* Bi24RhAs7S48 [P1]: r2SCAN+rVV10 mass density 5.91 g cm⁻³, decomposition energy (negative if stable) 57 meV/atom, E_coh 3.30 eV/atom
* Zr7Ir2Te2 [Imm2], no spin: DFT-r2SCAN mass density 8.68 g cm⁻³, E_coh 6.12 eV/atom, total density of states (TDOS) at E_F 0.878 per eV per atom
* CsK2PdF5 [P4/mbm]: r2SCAN+rVV10 mass density 4.25 g cm⁻³, decomposition energy (negative if stable) -15 meV/atom, E_coh 3.82 eV/atom
* 1T-TiTe2 [P-3m1]: vdW-DF-cx mass density 6.52 g cm⁻³, decomposition energy (negative if stable) -26 meV/atom, total density of states (TDOS) at E_F 0.50 per eV per atom [measured: density = 6.24 g/cm³]
* CdBeSe2 [Pna2_1]: r2SCAN+rVV10 mass density 5.28 g cm⁻³, decomposition energy (negative if stable) 20 meV/atom, E_coh 3.47 eV/atom
* YIr2Si2 [I4/mmm]: DFT-r2SCAN mass density 10.73 g cm⁻³, decomposition energy (negative if stable) -95 meV/atom, E_coh 6.72 eV/atom, total density of states (TDOS) at E_F 0.35 per eV per atom
* EuMn2O5 [Pbam]: DFT-r2SCAN mass density 6.33 g cm⁻³, decomposition energy (negative if stable) -28 meV/atom, E_coh 5.36 eV/atom, total density of states (TDOS) at E_F 0.49 per eV per atom [measured: density = 6.32 g/cm³ (X-ray)]
* rock-salt CaSe [Fm-3m]: r2SCAN+rVV10 mass density 3.83 g cm⁻³, E_coh 4.79 eV/atom [measured: density = 3.8 g/cm³, cohesive energy = 191 kcal/mol (298 K)]